First-principles data

When the (10-12) face of hexagonal PtZn2Ga (P63/mmc) (outermost layer PtZn, subsurface Zn2Ga2) is calculated with DFT (r2SCAN), the workfunction is 4.45 eV. We ran DFT (r2SCAN) on the (001) face of tetragonal Sr2CoZnN (P4/mmm) (outermost layer CoZn, subsurface Sr2N) and found that its workfunction is 3.63 eV.